Computed values

| crystal | symmetry | system | method | remark | result |
|---|---|---|---|---|---|
| amorphous In-Ga-Zn oxide (In:Ga:Zn = 3:2:1) | - | O atom (bonded to 1 In, 1 Ga and 1 Zn; 3.16 Å from the defect) at an O vacancy holding one H (charge +1; as H on metal; the missing O was bonded to 4 In; nearest metals In at 2.0 Å, In at 2.2 Å, In at 2.2 Å, In at 2.3 Å and Ga at 3.3 Å) | LAK on r2SCAN geometries | such values missed their lab check; a learned potential made the glass | quadrupole coupling C_Q of ¹⁷O 4.00 MHz |
| bare MgO(100) | - | ligand transfer O* + CF4 → O-CF3* + F*, which hands F to a top Mg atom (originally bonded to 5 O), 1.41 nm² cell | r2SCAN+rVV10 | - | length of the new F-Mg bond in the product 1.82 Å; length of the new C-O bond in the product 1.32 Å |
| wurtzite AlN | P63mc | B on Al's site next to a vacancy of N, charge +2, spin 1/2, about Cs symmetry, nucleus: Al with 3 N at 1.84 to 1.85 Å, with the most spin, mean of 2 alike | r2SCAN on HSE06 geometries | the isotropic part lacks core polarization | isotropic ²⁷Al hyperfine coupling a 114 MHz; axial ²⁷Al hyperfine coupling b (A∥ = a + 2b) 16.2 MHz |
| thermal ALD of Pt on Pt(111) using Pt(CH2CHCH2)2 and O3 | - | doses: 10 Pa for 2 s then 100 Pa for 10 s, with 5 s purges | a mean-field microkinetic model on rev-vdW-DF2 (worse than guessing on published processes) | this model missed its lab check; the precursor already loosens a ligand as it lands; the model has no sink for the precursor's carbon, so any that stays limits growth; saturation is unsure, as dense layers rebuild the surface; unlimited, CVD-like growth from an endless supply of gas, with solid C favoured | net Pt growth per cycle (100 °C) 65 atoms/nm²; net Pt growth per cycle (200 °C) 18000 atoms/nm²; net Pt growth per cycle (400 °C) 21 atoms/nm² |
| pristine copper (111) substrate | - | N atom (bonded to 2 C and Si) of intact adsorbed SiMe(NMe2)3, adsorption density 1.14 nm⁻² | r2SCAN ΔSCF on r2SCAN+rVV10 geometries | its lab check passed, but had no case like this; the hole is probably overscreened in this small cell; a charge-transfer final state, so the main line may lie higher | core-level N 1s binding energy (from the Fermi level, calibrated to one measured line) 399.96 eV |
| Si(001)-(2×1):H at an in-plane strain of +1.5% | - | neutral Te atom on Si's site, 2.44 nm² simulation cell | r2SCAN+rVV10 | this method missed its lab check | segregation energy from the ninth atomic layer to the top atomic layer, with that site's H gone to the gas as ½ H2 (negative if favourable) -1.54 eV |
| α-Al2O3 | No. 167 | Ga–Cu defect pair (Ga_Al–Cu_i), charge +2, spin 1/2, about C1 symmetry, nucleus: Ga with 6 O at 1.86 to 2.17 Å, part of the defect, 3.76 Å from the atom with the most spin | r2SCAN on HSE06 geometries | - | quadrupole coupling eQVzz/h of ⁶⁹Ga 15.1 MHz; net spin on the atom (in its Voronoi cell) 0.003 electrons |
| α-cristobalite SiO2(101) with 4.9 single silanols per nm² | - | band of the torsion of OH bonded to Si (one mode per cell) at the reacting site after the step Ge-O-H* + Hf(NMe2)4 → Ge-O-Hf(NMe2)3* + HNMe2 (earlier: GeCl4 binds at O-H and loses Cl as HCl, then H2O replaces the grafted group's Cl with OH, releasing HCl (three times)), 1.6 nm² cell | rev-vdW-DF2 | such values missed their lab check in r2SCAN+rVV10; the product may have lower forms | harmonic wavenumber 835 cm-1 |
| bare Co(0001) | - | surface Co atom (bonded to H and 9 Co, and to C of the adsorbate; 0.1 Å above the adsorbate-free surface's top heavy atom) beside intact adsorbed AlEt3, coverage 1.19 per nm² | PBEsol ΔSCF on r2SCAN+rVV10 geometries | its lab check passed, but had no case like this; partly dissociated, with a bond stretched by over 18%; its calibration, in a metal, may not carry over; at best metastable, as a reacted form is lower; about the mean of a spin-split line | core-level Co 2p3/2 binding energy (from the Fermi level, calibrated to one measured line) 778.19 eV |
| a-GaZnO (Ga:Zn = 1:2) | - | O atom (bonded to 1 Ga and 3 Zn; 3.24 Å from the defect) at interstitial H (charge +1; as a hydroxyl; nearest metals Ga at 2.2 Å, Ga at 2.4 Å, Zn at 2.5 Å, Zn at 2.7 Å and Zn at 2.9 Å) | r²SCAN | such values missed their lab check; a learned potential made the glass | quadrupole coupling C_Q of ¹⁷O -3.58 MHz; field-gradient asymmetry η 0.60 |
| an extra Co atom in amorphous Al2SiO5 | - | charge +2, mean over cells | r²SCAN | a learned potential made the glass | Bader charge of Co (at the start of migration) 1.39 e; net spin moment (at the start of migration) 3 μB; distance from Co to its nearest atom (at the start of migration) 1.96 Å; strain energy of the glass (at the start of migration) 2.10 eV |
| 4H-SiC (P63mc) with a substitutional Tl concentration of 1.3×10²¹/cm³ (2.78% of C lattice sites) | - | periodically repeated neutral dopants, h site coordinated by 4 Si, r2SCAN lattice constants of the pristine host, site symmetry 3m, no SOC | LAK on r2SCAN geometries | not checked against measurements; another form is close in energy, and other methods may prefer it | calculated mean energy of the majority-spin Tl p level in the gap (above the valence band edge) 1.55 eV; calculated bottom of the majority-spin Tl p level in the gap (above the valence band edge) 1.03 eV; calculated top of the majority-spin Tl p level in the gap (above the valence band edge) 2.20 eV; filling of the majority-spin Tl p level in the gap 99 %; share on Tl of the majority-spin Tl p level in the gap 32 % |
| a-GaZnO (Ga:Zn = 1:1) | - | O atom (of a hydroxyl; neighbours Zn at 1.95 Å (which has 4 O), Zn at 1.95 Å (4 O), Zn at 2.35 Å (4 O); H at 0.970 Å; 0.97 Å from the defect) at interstitial H (charge +1; as a hydroxyl; nearest metals Zn at 2.3 Å, Zn at 2.4 Å, Zn at 2.5 Å, Zn at 2.8 Å and Zn at 3.2 Å), broadened by 1 eV, energy scale aligned to the experimental peak of ZnO | r2SCAN with a full core hole | such values missed their lab check; a learned potential made the glass | onset of the O K-edge absorption (where the cross-section reaches 0.25 Mb) 533.82 eV; centroid of the O K-edge absorption (over 528 to 548 eV) 539.29 eV; peak energy of the O K-edge absorption (1st of 2 peaks) 536.8 eV; peak energy of the O K-edge absorption (2nd of 2 peaks) 547.2 eV |
| pristine Ir(111) slab | - | band of the antisymmetric N-C stretch of CH3 bonded to N (mixed with the rock of CH3 bonded to N; the lower in wavenumber of 2 such; one mode per cell) at the reacting site before the step NMe2* + H* → HNMe2 (earlier: HNMe2 dissociates at a bond to H), slab model with a cell area of 1.0 nm² | PBEsol | not checked against measurements | infrared intensity (per cell, field normal to the surface) 0.0 km/mol |
| H-covered InN(0001) surface | - | reaction H2O(g) + H* → OH* + H2(g) (exchange with a surface group; the molecule's H atom bonds to the surface group's H atom, and the rest of the molecule stays on the surface) at a surface In atom, H-covered to 0.75 monolayer, 1.30 nm² periodic surface cell | ωB97M-V//r2SCAN+rVV10 | not checked against measurements | activation barrier (from the adsorbed state) 0.84 eV; transition-state energy (relative to the separated reactants) -0.34 eV; reverse barrier (from the adsorbed products) 0.31 eV |
| o-HfO2 | No. 29 | F–Mg defect pair (F_O–Mg_Hf), defect charge 0, S = 1/2, O position (3 × Hf, d_avg = 2.10 Å), ~C1 point symmetry | r2SCAN on HSE06 geometries | this charge is never the stable one; the electron may be partly the host's own | net spin on all the F atoms 0.00 electrons; net spin on all the Hf atoms -0.03 electrons; net spin on all the Mg atoms -0.01 electrons; net spin on all the O atoms 1.03 electrons |
| Ta substituted for Si at the (211) twin boundary of C11b-type MoSi2 | - | one solute per 0.85 nm² of boundary area | PBEsol | not checked against measurements | Rice-Wang change in the work of separation per solute atom (negative if embrittling) (solute at its most stable site on either fracture surface) 0.72 eV |
| HfF4(100) | - | ligand transfer F* + SiBr4 → Br* + SiFBr3, which hands Br to a top Hf atom (originally bonded to 6 F), in-plane supercell area: 1.52 nm2 | RPBE//r2SCAN+rVV10 | r2SCAN+rVV10 missed its lab check on barriers; a more strongly bound state lies off this path; the product has a lower form | overall barrier (largest rise from any state to a later one, desorption included) 1.87 eV |
| amorphous In-Zn oxide (In:Zn = 2:1) | - | O atom (of a hydroxyl; neighbours Zn at 2.14 Å (which has 5 O), In at 2.17 Å (6 O), In at 2.22 Å (6 O); H at 0.980 Å; 0.98 Å from the defect) at interstitial H (charge +1; as a hydroxyl; nearest metals In at 2.6 Å, In at 2.6 Å, Zn at 2.7 Å, Zn at 2.8 Å and Zn at 3.0 Å) | LAK with a full core hole on r2SCAN geometries | such values missed their lab check; a learned potential made the glass; includes a lasting rearrangement of the glass | shift of the onset of the O K-edge absorption (relative to the same atom without the defect) 2.10 eV; shift of the centroid of the O K-edge absorption (relative to the same atom without the defect) 0.90 eV |
| SiH3N(CH3)2 on silicon-terminated CoSi2(111) with a pre-existing acetylacetonate (acac) coverage of 3.4 per nm² | - | 1.49 nm² cell, acac: acetylacetonate | RPBE//rev-vdW-DF2 | the same calculation in rev-vdW-DF2 missed its lab check on clean surfaces; the surface itself rearranges; the layer rearranges into a lower form than its reference; an adsorbed state may be short-lived; it may split as it lands; the layer has a lower arrangement that the search missed | adsorption energy (negative if bound) 0.16 eV |
| gaseous Co(vtms)(CO)(NO) | - | name: carbonyl(nitrosyl)(vinyltrimethylsilane)cobalt | PBE0-D3(BJ)//ωB97X-D3(BJ) | not checked against measurements; the double hybrid and the other functionals disagree | vertical electron affinity 0.76 eV; adiabatic electron affinity 1.09 eV |
| product-side complex along the gas-phase abstraction path from RhCl3 + GeH3 to RhCl2 + GeH3Cl | - | doublet spin state | PW6B95-D3(BJ)//ωB97X-D3(BJ) | not checked against measurements; a ground state's spin is unsure | enthalpy at 298 K relative to the separated reactants -271.3 kJ/mol |
| pristine ruthenium (0001) substrate | - | C atom (bonded to 3 H and C; one of 6 alike) of intact adsorbed SiH2(NHtBu)2, adsorption density 0.63 nm⁻² | r2SCAN ΔSCF on r2SCAN+rVV10 geometries | not checked against measurements; at best metastable, as a reacted form is lower | core-level C 1s binding-energy shift (relative to C bonded to 3 H and C in gaseous SiH2(NHtBu)2, after adding the adsorbate-free surface's work function) -0.38 eV; initial-state part of the C 1s shift (relative to C bonded to 3 H and C in gaseous SiH2(NHtBu)2, after adding the adsorbate-free surface's work function) 1.09 eV; final-state (screening) part of the C 1s shift (relative to C bonded to 3 H and C in gaseous SiH2(NHtBu)2, after adding the adsorbate-free surface's work function) -1.47 eV |
| ZrSiO4 glass | - | one N2 molecule, at one cell's bottleneck, in a ring of 2 Zr, 3 Si and 5 O atoms, centred 1.85 Å from the nearest atom of the undisturbed glass, closest contact N to O 2.26 Å | r2SCAN+rVV10 | not checked against measurements; a learned potential made the glass | barrier to permeation (highest point of the easiest path through the glass, relative to the free gas) 2.73 eV; barrier to diffusion (highest point of the easiest path through the glass, relative to the lowest site) 2.47 eV; zero-point correction to the barrier to permeation 0.07 eV |